Calculated properties

DFT-r2SCAN run on interstitial F diffusion along the Σ5 (310)[001] symmetric tilt boundary of CsCl-type RuAl (remark: not checked against measurements) finished: segregation energy of the defect from the RuAl lattice interior (negative = trapped at the boundary) = -2.62 eV